{"compound": "CdTe/ZnMgTe (Zn content 25%) interface, pseudomorphic on Zn0.25Mg0.75Te(001)", "method": "HSE06+SOC", "conduction band discontinuity ΔEc (positive if higher in Zn0.25Mg0.75Te) [eV]": 0.783, "valence band discontinuity ΔEv (positive if higher in CdTe) [eV]": 0.597, "calculated band gap Eg of CdTe [eV]": 1.24, "calculated band gap Eg of Zn0.25Mg0.75Te [eV]": 2.62}
{"compound": "Ir(001) on VN(110) (rock salt structure)", "method": "r2SCAN+rVV10", "interfacial cleavage energy [J/m^2]": 4.11, "adhesion work (no more than twice the surface energy of the metal) [J/m^2]": 4.11, "contact angle [°]": 81.0, "separation between the metal and substrate slabs [Å]": 1.89}